First-principles data

Task: estimate the DD-PBE0 on HSE06 geometries result for a defect pair of a C-on-O substitution and a Mg-on-Hf substitution (C$_{\mathrm{O}}$–Mg$_{\mathrm{Hf}}$) in monoclinic HfO$_{2}$ (charge -1, spin 1/2, on the O site with 3 Hf at a mean 2.08 Å, about C1 symmetry, nucleus: O with 4 Hf at 2.11 to 2.28 Å, 2.54 Å from the atom with the most spin) (remark: this charge is never the stable one; the sign means little, as η is near 1).
Answer: ¹⁷O quadrupole coupling constant -1.08 MHz

Q: What does r²SCAN on HSE06 geometries give for a defect pair of a B-on-Si substitution and a B-on-Si substitution (B$_{\mathrm{Si}}$–B$_{\mathrm{Si}}$) in HfSiO$_{4}$ [I4$_{1}$/amd, no. 141] (charge -1, spin 1/2, about C1 symmetry, nucleus: O with 1 B at 1.45 Å and 2 Hf at 2.13 to 2.23 Å, 2.51 Å from the atom with the most spin) (remark: this charge is never the stable one)?
A: The ¹⁷O quadrupole coupling constant is -3.52 MHz and the net unpaired spin inside the atomic Voronoi polyhedron is 0.060 electrons.

Task: estimate the r²SCAN on HSE06 geometries result for a Cr-on-Zr substitution (Cr$_{\mathrm{Zr}}$) in monoclinic ZrO$_{2}$ [P2$_{1}$/c, no. 14] (charge 0, spin 1, about C1 symmetry, nucleus: O with 1 Cr at 1.79 Å and 2 Zr at 2.25 to 2.27 Å, 1.79 Å from the atom with the most spin).
Answer: ¹⁷O quadrupole coupling constant 3.38 MHz and net unpaired spin inside the atomic Voronoi polyhedron -0.050 electrons